Task: estimate the LAK on r²SCAN geometries result for a Zn atom (neighbours O at 1.92, 1.94, 1.96 and 2.02 Å; nearest metal Ga at 2.70 Å; 2.36 Å from the defect) at interstitial H (charge 0; as H on metal; nearest metals Zn at 1.7 Å, Zn at 1.7 Å, Zn at 2.4 Å, Ga at 3.0 Å and Ga at 3.3 Å) in a-GaZnO (Ga:Zn = 1:5) (remark: a learned potential made the glass; the isotropic part lacks core polarization; this form is never the stable one in HSE06).
Answer: contact hyperfine coupling to the Zn-67 nucleus -8.0 MHz, ⁶⁷Zn hyperfine coupling A_xx (smallest-magnitude principal value) -7.4 MHz, intermediate-magnitude principal value of the ⁶⁷Zn hyperfine tensor -8.2 MHz and largest-magnitude principal component of the zinc-67 hyperfine interaction -8.4 MHz

Task: estimate the harmonic transition-state theory on rev-vdW-DF2 result for loss of one H atom from adsorbed CH3N to the surface, forming CH2N* and H*, on Si-terminated Mo5Si3(110) (remark: this method missed its lab check on barriers).
Answer: log10 k_fwd (s⁻¹) at 200 °C 2.6, log10 k_fwd (s⁻¹) at 300 °C 4.4, log10 k_fwd (s⁻¹) at 400 °C 5.6 and log10 of the reverse rate coefficient in s⁻¹ per surface site at 300 °C, for unit coverages of the reacting species 6.2

Q: What does GGA-PBEsol give for H_i defect in an MIM stack, Pt(111)/a-SiO2/Pt(111) (1.7 Å from the electrode's outer plane at interface 1, 9.9×10¹³ per cm²) (remark: one site in one model)?
A: The number of electrons transferred from the defect to the electrode (Bader) is 0.06 and the Bader partial charge of H is 0.06 e.

Task: estimate the HSE06 ΔSCF on r²SCAN+rVV10 geometries result for a surface Si atom (bonded to 3 N, and to F of the adsorbate; 0.4 Å above the adsorbate-free surface's top heavy atom) beside reacted HF (split into F (on Si) and H (on N)) on clean β-Si3N4(10-10) surface (coverage 0.76 per nm²) (remark: its lab check passed, but had no case like this; other products may be lower).
Answer: Si 2p3/2 XPS peak position on a binding-energy scale zeroed at the adsorbate-free surface's vacuum level and calibrated with one measured line 108.30 eV and binding energy offset of the silicon 2p3/2 photoemission peak from the substrate's own peak 0.87 eV

Task: estimate the rev-vdW-DF2 result for an ordered monolayer of the carboxylic acid C9H18O2 (R-COOH → RCOO* + ½ H2, R = octyl) on pristine Cu(100) (remark: not checked against measurements; a small difference, which magnifies errors).
Answer: energy change per molecule added on taking the packing density from 3.94 to 4.51 per nm² (negative if energy is released) -1.6 eV and energy change per molecule added on taking the packing density from 4.51 to 5.26 per nm² (negative if energy is released) -1.4 eV

Q: What does RPBE//rev-vdW-DF2 give for BF2_ads on rhodium (211) (remark: the same calculation in rev-vdW-DF2 missed its lab check)?
A: The formation energy referenced to gas-phase HF, BH3 and H2 is -2.93 eV.

Task: estimate the r²SCAN-D4//ωB97X-D3(BJ) result for the gas-phase dissociative electron attachment e⁻ + Ge(OH)(hfac) → Ge(hfac)⁻ + OH (hfac: hexafluoroacetylacetonato) (remark: not checked against measurements; a ground state's spin is unsure).
Answer: thermodynamic threshold energy at 0 K 2.00 eV

Task: estimate the r²SCAN+rVV10//rev-vdW-DF2 result for SiBr_ads on molybdenum (321) (remark: the same calculation in rev-vdW-DF2 missed its lab check).
Answer: formation energy referenced to gas-phase SiH4, HBr and H2 -2.31 eV

Task: estimate the ωB97M-V/SMD//B3LYP-D4 result for H2SO4-promoted Si–N hydrolysis of the silicon nitride model cluster Si(NHSiH3)2F-NHSiH3 in water (3 further explicit waters, etchant at 1 mol/L, its parts already together, associative path) (remark: this method missed its lab check).
Answer: electronic energy of the fourth transition state relative to the separated reactants (2 H transfers) -62.4 kJ/mol, E_rel of intermediate 4 (adduct, electronic energy, zero at isolated reactants) -80.0 kJ/mol, electronic energy of adduct intermediate I5 measured from the separated-reactant limit -80.5 kJ/mol, electronic energy of the fifth transition state (Si–O bond breaking) relative to the isolated reactants -59.8 kJ/mol, electronic energy of the sixth intermediate relative to the separated reactants (adduct) -71.5 kJ/mol and electronic energy of the seventh intermediate relative to the separated reactants (adduct) -84.6 kJ/mol

Q: What does HSE06 on r²SCAN+rVV10 geometries give for (Ca, Zr) co-doped layered hexagonal AlN with 12.5% Ca and 12.5% Zr on the cation sites, layers held flat (stress-free, one quasi-random Al36Ca6Zr6N48 cell) (remark: this method missed its lab check)?
A: The calculated band-gap energy (counting any defect levels) is 2.33 eV.

Q: What does rev-vdW-DF2//r²SCAN+rVV10 give for the reaction MoCl5 → MoCl4* + Cl* (dissociative adsorption) on pristine TiN(100) surface (1.16 nm² cell) (remark: not checked against measurements; its electronic state is in doubt)?
A: The adsorption energy prior to reaction, negative for binding is -5.70 eV.

Q: What does r2SCAN meta-GGA give for the Σ3 (111)[1-10] symmetric tilt CSL boundary in CsCl-type RuAl with Al substituted by Si (substituting on the most compressed Al site, one solute atom per 0.62 nm²) (remark: not checked against measurements)?
A: The segregation energy E_seg (zero: solute substituting in bulk RuAl, negative: bound) is 0.06 eV.